| Crystal | Space group | System | Functional | Result |
|---|---|---|---|---|
| tungsten dioxydibromide | Pmma, orthorhombic | atomically thin sheet, 1 layer | PBE | electron affinity 6.06 eV |
| iron triantimonide | Im-3, cubic | Cu(Fe), 1 in 8 | PBEsol | substitution energy -0.07 eV |